hexagonal GaPtU (#189) | r²SCAN | magnetic moment per atom 0.00 Bohr magnetons per atom [experiment: saturation moment per atom = 0.4 μB (Fe2P type, polycrystal, 4.2 K, spontaneous moment)]
rhombohedral CaNiO2 (#166) | r²SCAN+U | volume 11.1 Å³/atom
BaCu2In5 (Immm), (103) surface | RPBE (remark: relaxed again to a volume 8% larger than its try's) | RPBE adsorption energy of O 0.02 eV | E_ads of CO (RPBE) -0.71 eV | energy of adsorption of O minus that of CO using the Hammer–Hansen–Nørskov revised PBE (RPBE) functional 0.73 eV
LuPtIn (P-62m) | r²SCAN | volume 20.8 Å³/atom